rev-vdW-DF2 gives the band of the Si-C stretch of CH3 bonded to Si (mixed with the wag of SiH2 bonded to C and Ge; one mode per cell) at the reacting site after the step SiH3CH3(g) → SiH2CH3* + H* (at the two atoms of one dimer (bare Si and bare Ge)) on clean Si(001)-2×1 (2.4 nm² cell) (remark: the product may have lower forms) a harmonic wavenumber of 687 cm-1.
r2SCAN+rVV10 predicts that a pseudomorphic Ru film on Ag(100) (2 ML thick) has a work function of 4.66 eV, a shortest distance from the first layer to substrate Ag of 2.91 Å, a Bader charge per atom of the first layer of 0.04 e, a magnitude of the top layer's Hirshfeld spin moment per atom of 0.87 μB and a top layer's d-band centre relative to the Fermi level of -1.46 eV.
scalar-relativistic LDA gives the rubidium–gold neutral-atom pair in isolation (lowest-lying state found, measured from the free-atom dissociation limit) (remark: not checked against measurements) an interaction energy (2.4 Å apart) of -2.556 eV.
r2SCAN+rVV10 gives K (single atom) / free-standing pristine 1L 1T-PtSe2 (at its adsorption site) (remark: this method missed its lab check) a distance from the sheet's mid-plane of 3.81 Å.
optB86b-vdW predicts that an antiparallel bilayer of WS2 in AbA AcA stacking (stacking order: bottom → top, anions: uppercase) (remark: not checked against measurements; sensitive to the choice of valence shells) has an energy relative to AbA BaB stacking of 65.53 meV per unit cell and an interlayer spacing between the facing atomic planes of 3.619 Å.
ωB97M(2)//PBE0-D3(BJ) predicts that the gas-phase reaction AlMe3(py) → AlMe3 + pyridine (py: pyridine) (remark: this method missed its lab check) has a bond dissociation enthalpy at 298 K of 109.3 kJ/mol.
LAK on r2SCAN geometries gives a Zn atom (bonded to 4 O; to 5 O without the defect; 2.18 Å from the defect) at an O vacancy (charge +2; the missing O was bonded to 1 In, 1 Ga and 2 Zn; nearest metals Zn at 2.1 Å, Zn at 2.2 Å, Ga at 2.2 Å, In at 2.3 Å and Ga at 2.9 Å) in amorphous InGaZnO4 (cooled at 3 K/ps) (remark: such values missed their lab check; a learned potential made the glass) a quadrupole coupling C_Q of ⁶⁷Zn of -21.6 MHz.
HSE06 on r2SCAN geometries gives an O atom (neighbours Zn at 1.90 Å (which has 3 O), Zn at 1.93 Å (4 O), Zn at 2.01 Å (4 O), In at 2.16 Å (6 O); 3.43 Å from the defect) at an O vacancy (charge +1; the missing O was bonded to 1 In and 3 Zn; nearest metals Zn at 2.0 Å, Zn at 2.2 Å, In at 2.4 Å, Zn at 2.8 Å and Zn at 3.4 Å) in amorphous In-Zn oxide (In:Zn = 1:3) (remark: a learned potential made the glass; it may ionize in a larger cell; this form is never the stable one in HSE06) a net s spin on the atom (in its PAW sphere) of 0.006 electrons and a net p spin on the atom (in its PAW sphere) of 0.046 electrons.
HSE06 on r2SCAN+rVV10 geometries gives Li/V co-doped zinc-blende AlN (4.17% Li and 4.17% V, as fractions of cation sites) (zero pressure, one Al44Li2V2N48 SQS) (remark: not checked against measurements; a structure has almost no gap, so the k-mesh may be too coarse) an energy relative to the wurtzite phase of 84.2 meV per formula unit.
rev-vdW-DF2 gives the reaction SiN(CH3)2* → N(CH3)2* + Si* on Si-terminated C49-TiSi2(021) (axes a < c < b) (remark: not checked against measurements) a reaction energy (each species adsorbed separately) of -0.11 eV.
LAK on r2SCAN geometries gives an O atom (bonded to 2 In and 1 Ga; 2.76 Å from the defect) at an O vacancy holding two H (charge 0; as two H on metals; the missing O was bonded to 3 In; nearest metals In at 2.1 Å, In at 2.1 Å, In at 2.1 Å, Ga at 3.2 Å and Zn at 3.7 Å) in a-In–Ga–Zn–O with cation ratio In:Ga:Zn = 1:2:1 (remark: such values missed their lab check; a learned potential made the glass) a quadrupole coupling C_Q of ¹⁷O of 4.44 MHz.
r2SCAN predicts that interstitial Ru in wurtzite AlN (space group P63mc) has a Bader charge of the Ru atom (defect charge +3) of 0.69 e, a Bader charge of the Ru atom (defect charge +2) of 0.35 e, a Bader charge of the Ru atom (defect charge +1) of -0.07 e, a Bader charge of the Ru atom (defect charge 0) of -0.52 e, a Bader charge of the Ru atom (defect charge -1) of -1.05 e and a Bader charge of the Ru atom (defect charge -2) of -1.65 e.
ωB97M-V//ωB97X-D3(BJ) predicts that Cl⁻ production by DEA to gas-phase GaHFCl with GaHF as the neutral fragment (remark: not checked against measurements) has a thermochemical threshold energy at 0 K of 0.74 eV.
r2SCAN gives Ti at the Σ13 (510)[001] STGB in fcc Cu (replacing copper 1.9 Å from the grain-boundary plane, one solute atom for every 0.98 nm²) (remark: this method missed its lab check) a segregation energy from a substitutional site in bulk Cu (negative if bound) of -0.18 eV.
RPBE ΔSCF on r2SCAN+rVV10 geometries gives a Ti atom (in Cl2Ti; bonded to 2 Cl, and to 4 Mo of the surface) of the adsorbed product of the step TiCl3* → TiCl2* + Cl* (earlier: TiCl4 dissociates at its bond to Cl) on pristine molybdenum (110) substrate (adsorbed at an areal density of 0.89/nm²) (remark: not checked against measurements; the product may have lower forms; less sure for a transition metal in a compound) a core-level Ti 2p3/2 binding-energy shift (relative to Ti bonded to 4 Cl in gaseous TiCl4, after adding the adsorbate-free surface's work function) of -6.28 eV.
r2SCAN gives an O atom (bonded to 3 In; 2.94 Å from the defect) at an O vacancy (charge 0; the missing O was bonded to 2 In and 1 Ga; nearest metals Ga at 1.7 Å, In at 1.9 Å, In at 2.0 Å, Ga at 3.7 Å and In at 3.7 Å) in In-Ga-O in the amorphous phase (In:Ga at. ratio 1:1) (remark: such values missed their lab check; a learned potential made the glass; the structure isn't a minimum in HSE06) a quadrupole coupling C_Q of ¹⁷O of 4.30 MHz and a field-gradient asymmetry η of 0.33.
RPBE predicts that a vacant O site near the interface of SiO2 on the (001) surface of Si0.75Ge0.25 strained to Si (0.9 Å into the Si0.75Ge0.25 from interface 1, total charge 0, reaction: Si-Si + HF → Si-F + H-Si) (remark: one path at one site in one model; the reactants have a lower arrangement; not checked against measurements) has a forward barrier of 0.81 eV and a reaction energy (final less initial state) of -1.21 eV.
r2SCAN on HSE06 geometries gives C on Al's site next to a vacancy of O in alpha-Al2O3 (space group R-3c) (charge 0, spin 1/2, about C1 symmetry, nucleus: Al with 6 O at 1.82 to 2.01 Å, 2.9 Å from the atom with the most spin) (remark: this charge is never the stable one) a quadrupole coupling eQVzz/h of ²⁷Al of 2.93 MHz and a net spin on the atom (in its Voronoi cell) of 0.006 electrons.
rev-vdW-DF2 predicts that Al(iPr-amd)(C2H5) adsorbed on Al/Ni-terminated NiAl(110) (iPr-amd: N,N'-diisopropylacetamidinate) (remark: this method missed its lab check) has a formation energy (against Al(s), CH4(g), NH3(g) and H2(g)) of 5.40 eV.
RPBE on r2SCAN+rVV10 geometries predicts that a single Mo adatom on free-standing monolayer h-BN with an H-terminated six-atom ring vacancy (6 rim atoms, one H each) (remark: not checked against measurements; the top is a crossing of two electronic states; a trap on the path costs more to leave; assumes that the spin changes freely) has a barrier to pass through the sheet from where it lands of 0.60 eV.
r2SCAN+rVV10 gives Ca- and Mo-codoped o-ZrO2 (Pca2₁), Ca at 3.12% and Mo at 3.12% of the cation sublattice (at zero stress, one Zr30CaMoO64 SQS realization, spatially uniform switching, roles of polar and spacer layers exchanged) a volume per cation site (at the transition state) of 34.16 Å³ and a calculated band gap (at the transition state) of 2.44 eV.
PBE0-D3(BJ) predicts that gaseous Al(SiMe3)3 has a dipole moment of 0.13 D, a HOMO energy of -6.03 eV, a calculated HOMO-LUMO gap of 4.02 eV, a zero-point energy of 876.9 kJ/mol, a standard entropy at 298 K of 721 J/(mol K) and a harmonic wavenumber of the strongest infrared band of 855 cm-1.
r2SCAN+rVV10 gives single Mn atom on freestanding graphene containing a C monovacancy at 6% biaxial tension (at its adsorption site) (remark: this method missed its lab check) a distance from the sheet's mid-plane of 0.77 Å.
r2SCAN predicts that an O atom (bonded to 2 In and 1 Zn; 2.52 Å from the defect) at an O vacancy (charge 0; the missing O was bonded to 3 In; nearest metals In at 1.3 Å, In at 2.2 Å, In at 3.0 Å, Zn at 3.3 Å and In at 3.3 Å) in amorphous In-Ga-Zn oxide (In:Ga:Zn = 5:1:6) (remark: such values missed their lab check; a learned potential made the glass; includes a lasting rearrangement of the glass) has a quadrupole coupling C_Q of ¹⁷O of 5.07 MHz and a field-gradient asymmetry η of 0.83.